Task: estimate the r²SCAN result for Tl3La(BO3)4 (space group R32).
Answer: ab-plane effective electron mass 0.53 m_e and electron m* (∥ c) 0.75 m_e

Q: What does r2SCAN+U+rVV10 give for TlAg2CrCl8 (space group P2/m)?
A: The electron mass 3° off the [101] direction is 0.36 m_e, the electron effective mass along the b axis is 0.52 m_e and the electron mass 6° off the [10−1] direction is 1.5 m_e.

Q: What does r2SCAN+rVV10 give for C₆H₈MnO₄ (space group #15)?
A: The electron effective mass along a direction 7° from the reciprocal axis c* is 4.2 m_e, the conduction-band effective mass at 7° from the a axis is 8.2 m_e and the electron effective mass along the b axis is 9.5 m_e.

Task: estimate the r2SCAN+rVV10 result for K₃ScCl₆ (space group #14).
Answer: me* (⊥ ab) 17 m_e, electron effective mass along the b axis 19 m_e and electron effective mass me* along the a direction 38 m_e